RPBE//rev-vdW-DF2 predicts that the CO adlayer on the Si-terminated (10$\bar{1}$1) surface of hexagonal MoSi$_{2}$ (1.07 nm² of surface per periodic cell) (remark: not checked against measurements; the surface itself rearranges; at best metastable in rev-vdW-DF2) has an average adsorption energy per adsorbate at a coverage of 13.1 nm⁻² (negative if bound) of 0.02 eV.
rev-vdW-DF2 gives an adlayer of AlF on Al/Co-terminated CoAl(110) (0.91 nm² cell) (remark: not checked against measurements; lies above a mixture of thinner and denser layers in rev-vdW-DF2; the program warned about an electronic state) an average adsorption energy per adsorbate at a coverage of 4.4 nm⁻² (negative if bound) of -2.91 eV.
r2SCAN+rVV10//rev-vdW-DF2 predicts that an adlayer of C6H6 on Mo(111) (1.2 nm² cell) (remark: not checked against measurements) has an average adsorption energy per adsorbate at a coverage of 0.8 nm⁻² (negative if bound) of -2.27 eV, an average adsorption energy per adsorbate at a coverage of 1.7 nm⁻² (negative if bound) of -2.13 eV, an average adsorption energy per adsorbate at a coverage of 2.5 nm⁻² (negative if bound) of -2.00 eV and an average adsorption energy per adsorbate at a coverage of 3.3 nm⁻² (negative if bound) of -1.70 eV.
r2SCAN+rVV10//rev-vdW-DF2 gives CH$_{3}$ on Ru(10$\bar{1}$1) (0.93 nm² of surface per periodic cell) an average adsorption energy per adsorbate at a coverage of 1.1 nm⁻² (negative if bound) of -2.66 eV, an average adsorption energy per adsorbate at a coverage of 3.2 nm⁻² (negative if bound) of -2.63 eV, an average adsorption energy per adsorbate at a coverage of 5.4 nm⁻² (negative if bound) of -2.43 eV, an average adsorption energy per adsorbate at a coverage of 7.6 nm⁻² (negative if bound) of -2.25 eV, an average adsorption energy per adsorbate at a coverage of 8.6 nm⁻² (negative if bound) of -2.14 eV and an average adsorption energy per adsorbate at a coverage of 9.7 nm⁻² (negative if bound) of -2.07 eV.
optB88-vdW//rev-vdW-DF2 gives an adlayer of C2H4 on Ir(111) (1.03 nm² cell) (remark: a forced packing, past saturation) an average adsorption energy per adsorbate at a coverage of 7.8 nm⁻² (negative if bound) of -0.55 eV.
rev-vdW-DF2 gives Si-terminated Mo$_{5}$Si$_{3}$(110) with an adlayer of NH$_{3}$ (1.01 nm² of surface per periodic cell) (remark: not checked against measurements; a forced packing, past saturation) an average adsorption energy per adsorbate at a coverage of 6.0 nm⁻² (negative if bound) of -0.34 eV.
optB88-vdW//rev-vdW-DF2 gives an adlayer of C2H4 on Al/Rh-terminated RhAl(110) (1.01 nm² cell) (remark: not checked against measurements; a forced packing, past saturation) an average adsorption energy per adsorbate at a coverage of 6.9 nm⁻² (negative if bound) of -0.36 eV and an average adsorption energy per adsorbate at a coverage of 7.9 nm⁻² (negative if bound) of -0.02 eV.
RPBE//rev-vdW-DF2 predicts that a CO adlayer on the Al-terminated γ-TiAl(110) surface (1.37 nm² of surface per periodic cell) (remark: not checked against measurements) has an average adsorption energy per adsorbate at a coverage of 10.2 nm⁻² (negative if bound) of -0.62 eV, an average adsorption energy per adsorbate at a coverage of 13.1 nm⁻² (negative if bound) of -0.44 eV, an average adsorption energy per adsorbate at a coverage of 16.1 nm⁻² (negative if bound) of -0.26 eV and an average adsorption energy per adsorbate at a coverage of 17.5 nm⁻² (negative if bound) of -0.19 eV.
rev-vdW-DF2 predicts that an adlayer of AlCl on Ni(111) (0.85 nm² cell) (remark: not checked against measurements; a forced packing, past saturation) has an average adsorption energy per adsorbate at a coverage of 11.8 nm⁻² (negative if bound) of -2.32 eV.
RPBE//rev-vdW-DF2 gives surface-bound CO on the Al-terminated (001) plane of theta-phase CuAl$_{2}$ (1.46 nm² of surface per periodic cell) (remark: not checked against measurements; the surface itself rearranges) an average adsorption energy per adsorbate at a coverage of 5.5 nm⁻² (negative if bound) of -0.29 eV and an average adsorption energy per adsorbate at a coverage of 17.1 nm⁻² (negative if bound) of 0.05 eV.
optB88-vdW//rev-vdW-DF2 predicts that Al-terminated RuAl(100) with an adlayer of NO (1.07 nm² of surface per periodic cell) (remark: not checked against measurements; at best metastable in rev-vdW-DF2) has an average adsorption energy per adsorbate at a coverage of 3.7 nm⁻² (negative if bound) of -3.32 eV, an average adsorption energy per adsorbate at a coverage of 7.4 nm⁻² (negative if bound) of -3.16 eV and an average adsorption energy per adsorbate at a coverage of 8.4 nm⁻² (negative if bound) of -3.12 eV.
optB88-vdW//rev-vdW-DF2 gives an adlayer of CO on Ni/Si-terminated NiSi(111) (1.16 nm² cell) (remark: not checked against measurements; the surface itself rearranges; at best metastable in rev-vdW-DF2; a forced packing, past saturation) an average adsorption energy per adsorbate at a coverage of 12.1 nm⁻² (negative if bound) of -0.55 eV.
r2SCAN+rVV10//rev-vdW-DF2 gives an adsorption layer of NO on the (210) facet of TiSi (silicon termination, cell edges b < c < a) (0.97 nm² of surface per periodic cell) (remark: not checked against measurements; the surface itself rearranges; at best metastable in rev-vdW-DF2; lies above a mixture of thinner and denser layers in rev-vdW-DF2) an average adsorption energy per adsorbate at a coverage of 10.3 nm⁻² (negative if bound) of -2.20 eV.
rev-vdW-DF2 predicts that CO on Rh(211) (1.07 nm² of surface per periodic cell) (remark: a forced packing, past saturation) has an average adsorption energy per adsorbate at a coverage of 16.9 nm⁻² (negative if bound) of -1.29 eV.
RPBE//rev-vdW-DF2 gives AlF-covered Al/Ni-terminated NiAl(110) (0.94 nm² of surface per periodic cell) (remark: not checked against measurements; lies above a mixture of thinner and denser layers in rev-vdW-DF2) an average adsorption energy per adsorbate at a coverage of 4.3 nm⁻² (negative if bound) of -1.90 eV, an average adsorption energy per adsorbate at a coverage of 6.4 nm⁻² (negative if bound) of -1.93 eV and an average adsorption energy per adsorbate at a coverage of 11.7 nm⁻² (negative if bound) of -1.79 eV.
r2SCAN+rVV10//rev-vdW-DF2 gives an adlayer of cod on Cu(111) (0.9 nm² cell, cod: 1,5-cyclooctadiene) (remark: not checked against measurements; at best metastable in rev-vdW-DF2; a forced packing, past saturation) an average adsorption energy per adsorbate at a coverage of 4.4 nm⁻² (negative if bound) of 1.28 eV.
rev-vdW-DF2 gives Al-terminated Al$_{3}$Ta(110) with an adlayer of AlF (1.4 nm² of surface per periodic cell) (remark: not checked against measurements; at best metastable in rev-vdW-DF2) an average adsorption energy per adsorbate at a coverage of 8.6 nm⁻² (negative if bound) of -1.80 eV and an average adsorption energy per adsorbate at a coverage of 12.9 nm⁻² (negative if bound) of -1.70 eV.
rev-vdW-DF2 predicts that a layer of adsorbed CH$_{3}$ on β-Mo$_{2}$N(001) with mixed Mo/N termination (1.08 nm² of surface per periodic cell) (remark: not checked against measurements) has an average adsorption energy per adsorbate at a coverage of 9.3 nm⁻² (negative if bound) of -2.13 eV and an average adsorption energy per adsorbate at a coverage of 11.1 nm⁻² (negative if bound) of -1.79 eV.
r2SCAN+rVV10//rev-vdW-DF2 predicts that an adlayer of tmeda on Co/Si-terminated CoSi2(110) (1.21 nm² cell, tmeda: tetramethylethylenediamine) (remark: not checked against measurements) has an average adsorption energy per adsorbate at a coverage of 0.8 nm⁻² (negative if bound) of -1.71 eV, an average adsorption energy per adsorbate at a coverage of 1.6 nm⁻² (negative if bound) of -1.53 eV and an average adsorption energy per adsorbate at a coverage of 2.5 nm⁻² (negative if bound) of -1.13 eV.
rev-vdW-DF2 predicts that NO on Pt(111) (1.29 nm² of surface per periodic cell) has an average adsorption energy per adsorbate at a coverage of 12.4 nm⁻² (negative if bound) of -1.43 eV.
rev-vdW-DF2 gives Si-terminated Mo$_{3}$Si(110) with an adlayer of C$_{6}$H$_{6}$ (1.35 nm² of surface per periodic cell) (remark: not checked against measurements) an average adsorption energy per adsorbate at a coverage of 0.7 nm⁻² (negative if bound) of -0.53 eV, an average adsorption energy per adsorbate at a coverage of 1.5 nm⁻² (negative if bound) of -0.53 eV, an average adsorption energy per adsorbate at a coverage of 2.2 nm⁻² (negative if bound) of -0.55 eV and an average adsorption energy per adsorbate at a coverage of 3.0 nm⁻² (negative if bound) of -0.55 eV.
RPBE//rev-vdW-DF2 predicts that an adlayer of PF3 on Co/Si-terminated CoSi(100) (1.17 nm² cell) (remark: not checked against measurements) has an average adsorption energy per adsorbate at a coverage of 0.9 nm⁻² (negative if bound) of -1.29 eV, an average adsorption energy per adsorbate at a coverage of 1.7 nm⁻² (negative if bound) of -1.27 eV, an average adsorption energy per adsorbate at a coverage of 2.6 nm⁻² (negative if bound) of -1.24 eV, an average adsorption energy per adsorbate at a coverage of 3.4 nm⁻² (negative if bound) of -1.21 eV, an average adsorption energy per adsorbate at a coverage of 4.3 nm⁻² (negative if bound) of -1.14 eV and an average adsorption energy per adsorbate at a coverage of 5.1 nm⁻² (negative if bound) of -1.08 eV.
optB88-vdW//rev-vdW-DF2 predicts that adsorbed PF$_{3}$ on the Ni-terminated (100) surface of δ-Ni$_{2}$Si (axis setting b < a < c) (1.05 nm² of surface per periodic cell) (remark: not checked against measurements) has an average adsorption energy per adsorbate at a coverage of 1.0 nm⁻² (negative if bound) of -1.63 eV, an average adsorption energy per adsorbate at a coverage of 1.9 nm⁻² (negative if bound) of -1.63 eV, an average adsorption energy per adsorbate at a coverage of 2.9 nm⁻² (negative if bound) of -1.63 eV, an average adsorption energy per adsorbate at a coverage of 3.8 nm⁻² (negative if bound) of -1.60 eV, an average adsorption energy per adsorbate at a coverage of 4.8 nm⁻² (negative if bound) of -1.48 eV and an average adsorption energy per adsorbate at a coverage of 5.7 nm⁻² (negative if bound) of -1.34 eV.
r2SCAN+rVV10//rev-vdW-DF2 predicts that NO-covered Si-terminated C54-TiSi$_{2}$(111) (1.36 nm² of surface per periodic cell) (remark: not checked against measurements; the surface itself rearranges; at best metastable in rev-vdW-DF2; lies above a mixture of thinner and denser layers in rev-vdW-DF2; may be too high, as it was run without spin) has an average adsorption energy per adsorbate at a coverage of 7.3 nm⁻² (negative if bound) of -2.23 eV.